We ran LAK on r²SCAN geometries on an O vacancy (charge +1; the missing O was bonded to 1 Ga and 2 Zn; nearest metals Ga at 1.9 Å, Zn at 2.3 Å, Zn at 2.3 Å, Zn at 3.1 Å and In at 3.7 Å) in a-InGaZnO$_{4}$ at a low density of 5.24 g/cm³ (remark: not checked against measurements; a learned potential made the glass; this form is never the stable one in HSE06) and found that its standard deviation of the full EPR spectrum due to In, Ga and H hyperfine splittings is 115.1 mT, its overall ESR hyperfine broadening from In, Ga and H nuclei (standard deviation σ, single dominant nucleus excluded) is 15.6 mT and its spin participation ratio (as a fraction of a cell of about 170 atoms) is 0.029.

We ran r²SCAN on the $\mathrm{N_{O}}$–$\mathrm{F_{i}}$ complex in α-quartz SiO$_{2}$ (charge 0) and found that its q$_{Bader}$(Si) for one atom 2.0 Å from the defect center is 3.21 e, its q$_{Bader}$(Si) for one atom 2.1 Å from the defect center is 3.20 e, its q$_{Bader}$(O) for one atom 2.6 Å from the defect center is -1.61 e, its average partial charge from Bader analysis of 2 oxygen atoms 2.7 Å away from the defect center is -1.62 e, its average partial charge from Bader analysis of 4 oxygen atoms 3.1 Å away from the defect center is -1.61 e and its average partial charge from Bader analysis of 3 oxygen atoms 3.2 Å away from the defect center is -1.61 e.

We ran r²SCAN on r²SCAN+rVV10 geometries on a free-standing (100) film of 8 cation layers cut from tetragonal (P42/nmc) HfO2 (indexed on a 3.6 × 3.6 × 5.2 Å cell, at +1.5% biaxial strain, bare) (remark: not checked against measurements) and found that its total energy of the uncleaved crystal at matching strain relative to that of undeformed monoclinic bulk (space group P21/c) is 154.8 meV per cation.